DFT results

Task: estimate the r2SCAN+rVV10 result for Cr<sub>3</sub>S<sub>2</sub>ScSe<sub>4</sub> (space group C2/m, no. 12).
Answer: formation energy -1.1 eV/atom

Task: estimate the r2SCAN+rVV10 result for F<sub>3</sub>NaTl<sub>2</sub> (space group I4/mmm, no. 139).
Answer: formation energy -2.2 eV/atom

Q: What does r2SCAN+U give for Li2CrF5 (space group C2/m)?
A: The formation energy is -3.1 eV/atom.

Q: What does optB86b-vdW give for alpha-Sb<sub>2</sub>Te<sub>3</sub>?
A: The formation energy is -0.1 eV/atom.
Experiment gives it a formation enthalpy of -56.5 kJ/mol (rhombohedral, 298 K).

Task: estimate the DFT-r2SCAN result for BaO<sub>6</sub>RaTi<sub>2</sub> (space group R3m, no. 160).
Answer: formation energy -3.3 eV/atom

Q: What does DFT-r2SCAN give for LiCa4Rh3H12 (space group Im-3m)?
A: The formation energy is -0.6 eV/atom.

Task: estimate the r2SCAN+rVV10 result for Cl<sub>4</sub>Ge (space group I-43m, no. 217).
Answer: formation energy -1.1 eV/atom

Task: estimate the DFT-r2SCAN result for polar LiO<sub>3</sub>Os.
Answer: formation energy -1.5 eV/atom

Q: What does DFT-r2SCAN give for Pb2Al2O5 (space group C2/c)?
A: The formation energy is -2.3 eV/atom.

Q: What does r2SCAN+rVV10 give for Y3CI4 (space group C2/m)?
A: The formation energy is -1.3 eV/atom.

Task: estimate the DFT-r2SCAN result for CdDy<sub>3</sub>Hg<sub>2</sub>Sn<sub>2</sub> (space group Cmcm, no. 63).
Answer: formation energy -0.6 eV/atom

Q: What does r2SCAN+rVV10 give for Br<sub>6</sub>HgTl<sub>4</sub> (space group Im-3m, no. 229)?
A: The formation energy is -0.8 eV/atom.

Q: What does r2SCAN+rVV10 give for GeSe<sub>4</sub>Tl<sub>2</sub>Zn (space group I-42m, no. 121)?
A: The formation energy is -0.5 eV/atom.

Task: estimate the r2SCAN+rVV10 result for AgInSe<sub>3</sub>Zn (space group Cm, no. 8).
Answer: formation energy -0.6 eV/atom

Q: What does r2SCAN+rVV10 give for B<sub>2</sub>BeCaO<sub>5</sub> (space group C2, no. 5)?
A: The formation energy is -2.9 eV/atom.

Q: What does r2SCAN+rVV10 give for Hg<sub>3</sub>Sr (space group P6<sub>3</sub>/mmc, no. 194)?
A: The formation energy is -0.5 eV/atom.